Calculations on an O atom (bonded to 1 Al at 1.81 Å and 2 Zr at 2.12 to 2.14 Å; 0.1 Å into the amorphous Al2O3 from the interface) in a stack of amorphous ZrO$_{2}$ film on amorphous Al$_{2}$O$_{3}$ with r²SCAN ΔSCF on HSE06 geometries (remark: atoms' shifts narrowly missed their lab check; one small model of the interface; includes this model's interface dipole) yield an O 1s BE shift (reference: mean peak position inside the amorphous ZrO$_{2}$ film) of 0.18 eV.
Calculations on cubic zinc-blende Al$_{0.67}$Sc$_{0.33}$N with 4.17% of the cations substituted by Zn and 4.17% by Ti (stress-free, Al$_{28}$Sc$_{16}$Ti$_{2}$Zn$_{2}$N$_{48}$ SQS supercell, one configuration) with r²SCAN+rVV10 (remark: not checked against measurements) yield a total energy difference with respect to the wurtzite phase of 108.8 meV per formula unit.